Ni5AlSiTe2 (I4mm) | DFT-r2SCAN | ρ: 7.56 g/cc | decomposition energy ΔE_d (compound minus competing phases): 101 meV per atom | cohesive energy: 4.34 eV per atom | Fermi-level density of states: 0.46 per eV per atom
LiMgMnIn12Al2As16 (Fmm2), (010) surface | r²SCAN+rVV10 | surface formation energy: 0.73 J m⁻²
wurtzite-derived Mg2SbN3 (Cmc21) | DFT-r2SCAN | shear modulus G: 65 GPa | modulus of elasticity in tension: 165 GPa
GdTa7O19 (P-6c2) | DFT-r2SCAN | enthalpy of formation: -3.20 eV per atom